Simulation summary

PBE0-D3(BJ) predicts that gaseous Bi(iPr)Cl2 has a Bi-L bond length (L bound through C) of 2.265 Å, a Bi-L bond length (L bound through Cl) of 2.445 Å, a q_IAO of the central Bi of 0.98 e and a q(Bi) of the central atom from Bader analysis of 1.31 e.